Simulation summary

Task: estimate the BLYP result for rhombohedral yttrium aluminum oxide YAl3O6 (R3) (+2.25% uniaxial strain along [0001]).
Answer: mean atomic volume 10.4 Å3/atom

Q: What does DFT-PBEsol give for orthorhombic Pb3HgSeTe3 (Amm2)?
A: The mean atomic volume is 31.8 Å3/atom.

Task: estimate the DFT (r2SCAN) result for orthorhombic CaMn2NAs (Cmcm).
Answer: mean atomic volume 15.9 Å3/atom

Q: What does DFT (r2SCAN) give for tetragonal barium beryllium nitride Ba2BeN2 (I4/mmm) (+0.75% uniaxial strain along [100])?
A: The mean atomic volume is 20.5 Å3/atom.

Q: What does HSEsol give for tetragonal intermetallic TaFe2Rh (I4/mmm) (remark: doubtful: it relaxed to a cell whose proportions differ from the given one's by over 8%)?
A: The mean atomic volume is 13.9 Å3/atom.

Task: estimate the DFT-PBEsol result for cubic scandium gallium carbide Sc6Ga2C (Fm-3m).
Answer: mean atomic volume 18.8 Å3/atom

Task: estimate the DFT (r2SCAN) result for tetragonal lithium silver gallium sulfide LiAgGa2S4 (I-42m) (+1.2% biaxial strain in the (001) plane).
Answer: mean atomic volume 20.8 Å3/atom

Task: estimate the PET-OMat-S (machine-learned potential) result for CaO2 (Cmcm).
Answer: mean atomic volume 14.6 Å3/atom

Q: What does r²SCAN+D3(BJ) give for monoclinic titanium tin selenide TiSn3Se8 (P2/m)?
A: The mean atomic volume is 25.3 Å3/atom.

Q: What does vdW-DF2 give for orthorhombic Zn2Cd3SSe4 (Imm2) (+1.5% biaxial strain in the (001) plane)?
A: The mean atomic volume is 29.2 Å3/atom.

Task: estimate the DFT-PBEsol result for HfV2Mo3 (Cmmm).
Answer: mean atomic volume 15.2 Å3/atom

Q: What does HISS give for monoclinic yttrium indium gallium selenide Y2InGaSe (Cm)?
A: The mean atomic volume is 24.1 Å3/atom.

Q: What does DFT (r2SCAN) give for rhombohedral In3B4P4As3 (R3m)?
A: The mean atomic volume is 17.6 Å3/atom.

Q: What does DFT (r2SCAN) give for trigonal HgZn7S6Se2 (P3m1)?
A: The mean atomic volume is 21.1 Å3/atom.

Q: What does AM05 give for ScZrIr2 (Fm-3m)?
A: The mean atomic volume is 16.9 Å3/atom.

Q: What does rMS-RPBEl give for tetragonal intermetallic CaMg2Au3 (P4/mmm)?
A: The mean atomic volume is 19.9 Å3/atom.